DFT results

Within revPBE0, Al4InP2Sb3 (space group Imm2) (+1.5% uniaxial strain along [001], other dimensions held) is found to have a calculated E<sub>gap</sub> of 2.13 eV.